Computed values

Q: What does harmonic transition-state theory on rev-vdW-DF2 give for the reaction CH3OH* → CH3O* + H* on Ru(0001) (remark: this method missed its lab check on barriers)?
A: The log10 k_fwd (s⁻¹) at 200 °C is 7.1, the log10 k_fwd (s⁻¹) at 300 °C is 8.1, the log10 k_fwd (s⁻¹) at 400 °C is 8.8, the log₁₀(k_−1/s⁻¹), reverse step, per site with θ = 1 for each reacting adsorbate, T = 300 °C is 1.8 and the log₁₀ of the surface reaction probability per collision from the gas phase at 300 °C is -1.8.

Q: What does harmonic transition-state theory on optB88-vdW//rev-vdW-DF2 give for CH₃OH* → CH₃O* + H* on Mo(110) (remark: the same calculation in rev-vdW-DF2 missed its lab check on barriers)?
A: The log10 k_fwd (s⁻¹) at 200 °C is 11.2, the log10 k_fwd (s⁻¹) at 300 °C is 11.4, the log10 k_fwd (s⁻¹) at 400 °C is 11.6, the log₁₀(k_−1/s⁻¹), reverse step, per site with θ = 1 for each reacting adsorbate, T = 300 °C is -2.4 and the log₁₀ of the surface reaction probability per collision from the gas phase at 300 °C is 0.0.